First-principles data

TiHf2NbC4 (R3m), (11-20) surface, 4.8 Å film
functional: PET-OMAD-S (machine-learned potential)
surface energy per unit area: 3.80 J/m^2

hexagonal CaAuSb (P6$_3$mc, #186), (11$\bar{2}$0) surface, slab thickness = 7.0 Å
functional: HSE06
remark: doubtful: it includes the strain energy of another functional's geometry
surface energy per unit area: 0.72 J/m^2

hexagonal ScPd$_6$Sn$_2$ (P$\bar{6}$2m, #189), (10$\bar{1}$0) surface, slab thickness = 12.9 Å
functional: PBEsol
surface energy per unit area: 1.32 J/m^2

orthorhombic Cs$_2$AgVS$_4$ (Fddd, #70), (010) surface, slab thickness = 7.0 Å
functional: PET-OMAD-S+D3(BJ) (machine-learned potential)
surface energy per unit area: 0.40 J/m^2

monoclinic Cs$_2$BeO$_2$ (C2/m, #12), (010) surface, slab thickness = 5.9 Å
functional: HSE06
surface energy per unit area: 0.10 J/m^2

monoclinic RhNbO$_4$ (P2/c, #13), (001) surface, slab thickness = 7.7 Å
functional: HSE06
surface energy per unit area: 1.55 J/m^2

cubic Ba$_2$GaSn$_6$ (Fm$\bar{3}$m, #225), (110) surface, slab thickness = 10.8 Å
functional: optB88-vdW
remark: doubtful: it includes the strain energy of another functional's geometry
surface energy per unit area: 0.48 J/m^2

Cs2ScAgF6 (Fm-3m), (110) surface, 12.6 Å film
functional: GAM
remark: doubtful: it includes the strain energy of another functional's geometry
surface energy per unit area: 0.33 J/m^2

orthorhombic Pt$_5$NiGe$_4$ (Amm2, #38), (010) surface, slab thickness = 6.9 Å
functional: r2SCAN
surface energy per unit area: 1.18 J/m^2

trigonal RbFeMo$_2$O$_8$ (P$\bar{3}$, #147), (10$\bar{1}$0) surface, slab thickness = 4.9 Å
functional: PBEsol+SOC
remark: not the ground state
surface energy per unit area: 0.33 J/m^2

Tb2O2Te (I4/mmm), (101) surface, 3.7 Å film
functional: HSE06
remark: doubtful: it includes the strain energy of another functional's geometry
surface energy per unit area: 0.69 J/m^2

Ba2PtAuAl4 (Amm2), (010) surface, 4.3 Å film
functional: PET-OMAD-S (machine-learned potential)
surface energy per unit area: 1.02 J/m^2